Calculated properties

At the rev-vdW-DF2 level, Ru6Cd5P (Immm) (at 20 GPa) shows a density of electronic states g(E) within roughly 0.4 eV on either side of the Fermi level of 1.068 states/eV per atom and a maximum site-projected spin moment of 0.000 Bohr magnetons. According to OFR2, Ge$_2$Rh$_2$U (I4/mmm) has a density of electronic states g(E) within roughly 0.4 eV on either side of the Fermi level of 0.878 states/eV per atom and a maximum site-projected spin moment of 2.281 Bohr magnetons. At the GAM level, CO$_2$ (Fm$\bar{3}$m) shows a density of electronic states g(E) within roughly 0.4 eV on either side of the Fermi level of 0.672 states/eV per atom. At the DFT-PBEsol level, AgBi$_2$Pd$_9$ (P4/mmm) (at p = 8 GPa) shows a density of electronic states g(E) within roughly 0.4 eV on either side of the Fermi level of 0.615 states/eV per atom. According to DFT-HSE06, Ni$_2$ScSi$_3$ (I4/mmm) (+3% uniaxial deformation along [100]) has a density of electronic states g(E) within roughly 0.4 eV on either side of the Fermi level of 0.358 states/eV per atom. At the DFT-HSE06 level, Ba$_4$BiO$_6$ (R$\bar{3}$c) (biaxial ε$_∥$ = -1.2%, (10$\bar{1}$0) plane) shows a density of electronic states g(E) within roughly 0.4 eV on either side of the Fermi level of 0.227 states/eV per atom, a strain energy of 2.423 meV per atom and a ⟨σ$_∥$⟩ (tension positive) of -1.760 GPa. According to rVV10, MoNbS4 (Pmmn) has a density of electronic states g(E) within roughly 0.4 eV on either side of the Fermi level of 0.558 states/eV per atom, a VRH shear modulus G of 28.07 GPa, a VRH Young's modulus of 71.79 GPa and a ν$_H$ of 0.279. According to DFT-r2SCAN, AsIn$_3$Sb$_2$ (P$\bar{3}$m1) has a density of electronic states g(E) within roughly 0.4 eV on either side of the Fermi level of 0.496 states/eV per atom. According to DFT-PBEsol, AuBaGa (Pnma) has a density of electronic states g(E) within roughly 0.4 eV on either side of the Fermi level of 0.555 states/eV per atom. According to rev-vdW-DF2, GeMnSe$_4$ (P2/m) (ferromagnetic (001) sheets with alternating magnetization) has a density of electronic states g(E) within roughly 0.4 eV on either side of the Fermi level of 0.443 states/eV per atom, a maximum site-projected spin moment of 2.662 Bohr magnetons and an energy relative to the FM-initialized state of 11.67 meV per Mn atom. According to AM05, C$_2$HfSiZr$_3$ (Cmcm) has a density of electronic states g(E) within roughly 0.4 eV on either side of the Fermi level of 0.472 states/eV per atom. According to EV93, CuCo5Ge3 (P63/mcm) has a density of electronic states g(E) within roughly 0.4 eV on either side of the Fermi level of 0.786 states/eV per atom, a spin polarisation in the vicinity of the Fermi level of -20.43 % and a maximum site-projected spin moment of 0.921 Bohr magnetons. According to DFT-r2SCAN, CoNi$_{16}$Ru (C2/m) has a density of electronic states g(E) within roughly 0.4 eV on either side of the Fermi level of 1.050 states/eV per atom, a spin polarisation in the vicinity of the Fermi level of -67.09 % and a maximum site-projected spin moment of 2.062 Bohr magnetons. According to r2SCAN-L, SeSn$_2$TaTe$_7$V (Pm) (at p = 4 GPa) has a density of electronic states g(E) within roughly 0.4 eV on either side of the Fermi level of 0.499 states/eV per atom. At the TM level, Ni3PdPt4Pb4 (I4mm) (-1.5% biaxial strain in the (100) plane) shows a density of electronic states g(E) within roughly 0.4 eV on either side of the Fermi level of 0.751 states/eV per atom. According to DFT-HSE06, MnNi$_2$PtW$_2$ (P4mm) (+1.6% biaxial strain in (100), no Poisson relaxation) has a density of electronic states g(E) within roughly 0.4 eV on either side of the Fermi level of 0.431 states/eV per atom, a spin polarisation in the vicinity of the Fermi level of 4.26 % and a maximum site-projected spin moment of 4.091 Bohr magnetons. At the DFT (LDA) level, TaW3S5Te3 (P3m1) (-2.25% biaxial strain in the (0001) plane) shows a density of electronic states g(E) within roughly 0.4 eV on either side of the Fermi level of 0.234 states/eV per atom. According to DFT-PBEsol, In$_2$Ta$_3$Te$_6$ (R32) has a density of electronic states g(E) within roughly 0.4 eV on either side of the Fermi level of 0.428 states/eV per atom. At the vdW-DF-cx level, CrN$_2$Ta (Cm) shows a density of electronic states g(E) within roughly 0.4 eV on either side of the Fermi level of 0.286 states/eV per atom and a maximum site-projected spin moment of 2.156 Bohr magnetons. According to r2SCAN+SOC, Co$_6$NbNi$_3$Ti$_2$ (R3m) has a density of electronic states g(E) within roughly 0.4 eV on either side of the Fermi level of 0.943 states/eV per atom. According to DFT-r2SCAN, CrSn$_2$ (I4/mcm) has a density of electronic states g(E) within roughly 0.4 eV on either side of the Fermi level of 0.672 states/eV per atom. According to r2SCAN+rVV10, Ca5Mn5O13 (P4/m) (remark: not the ground state) has a density of electronic states g(E) within roughly 0.4 eV on either side of the Fermi level of 0.064 states/eV per atom, a spin polarisation in the vicinity of the Fermi level of 99.98 % and a maximum site-projected spin moment of 3.290 Bohr magnetons. According to DFT-PBEsol, Ni$_9$P$_2$Zn (P4/mmm) has a density of electronic states g(E) within roughly 0.4 eV on either side of the Fermi level of 0.808 states/eV per atom, a VRH shear modulus G of 89.32 GPa, a VRH Young's modulus of 236.5 GPa, an elastic stiffness constant C$_{11}$ of 311.3 GPa, an elastic stiffness constant C$_{12}$ of 182.5 GPa and an elastic stiffness constant C$_{13}$ of 179.9 GPa. According to DFT (LDA), S$_2$Ta (Pa$\bar{3}$) has a density of electronic states g(E) within roughly 0.4 eV on either side of the Fermi level of 0.821 states/eV per atom and an energy relative to the P42/mnm phase of 241.6 meV per atom. At the DFT-r2SCAN level, Co$_3$Cu$_5$Ni$_6$ (Cm) shows a density of electronic states g(E) within roughly 0.4 eV on either side of the Fermi level of 0.893 states/eV per atom, a spin polarisation in the vicinity of the Fermi level of -64.30 % and a maximum site-projected spin moment of 1.983 Bohr magnetons. At the DFT-HSE06 level, Cu$_2$S$_4$SnZn (Ama2) (uniaxial [100] strain of +2.4%, laterally clamped) shows a density of electronic states g(E) within roughly 0.4 eV on either side of the Fermi level of 0.123 states/eV per atom. According to DFT-r2SCAN, InNiSe$_8$V$_4$ (F$\bar{4}$3m) (remark: doubtful) has a density of electronic states g(E) within roughly 0.4 eV on either side of the Fermi level of 0.495 states/eV per atom, a spin polarisation in the vicinity of the Fermi level of 96.98 % and a maximum site-projected spin moment of 2.040 Bohr magnetons. At the r2SCAN+rVV10 level, Co$_6$Ge$_6$Zr (P6/mmm) shows a density of electronic states g(E) within roughly 0.4 eV on either side of the Fermi level of 0.590 states/eV per atom. At the LDA (VWN) level, Mo$_2$O$_8$Ta (P$\bar{3}$m1) shows a density of electronic states g(E) within roughly 0.4 eV on either side of the Fermi level of 0.279 states/eV per atom. According to rev-vdW-DF2, CaCu$_4$P$_2$ (P4$_2$/mnm) has a density of electronic states g(E) within roughly 0.4 eV on either side of the Fermi level of 0.206 states/eV per atom. According to LAK, Al$_2$Ti (I4$_1$/amd) has a density of electronic states g(E) within roughly 0.4 eV on either side of the Fermi level of 0.401 states/eV per atom. According to DFT (LDA), ordered Hf$_{0.75}$Zr$_{0.25}$S$_{1.25}$Te$_{0.75}$ (P3m1) (biaxial ε$_∥$ = +2.4%, (0001) plane) has a density of electronic states g(E) within roughly 0.4 eV on either side of the Fermi level of 0.282 states/eV per atom.